We ran RPA@r2SCAN on BNbO4 (F-43m, cubic) and found that its formation energy per atom is -2.53 eV per atom.